DFT results

With DFT-r2SCAN, we obtain for rhenium replacing aluminum (Re<sub>Al</sub>) in InAl<sub>7</sub>N<sub>8</sub> (Cm, #8) (ordered alloy, Wyckoff position 4b, coordinated by 4 N at an average distance of 1.90 Å) (remark: the spin is unsure) a Re local moment for q = +3 (PAW sphere) of 0.73 Bohr magnetons, a Re local moment for q = +2 (PAW sphere) of 1.49 Bohr magnetons, a Re local moment for q = +1 (PAW sphere) of 0.84 Bohr magnetons and a Re local moment for q = -1 (PAW sphere) of 3.37 Bohr magnetons.